{"compound": "PdPTe", "space_group": "Cm, monoclinic", "method": "LDA", "DOS near E_F (about ±0.2 eV) [states/eV per atom]": 0.425, "⟨v_F⟩ [10⁵ m/s]": 7.553}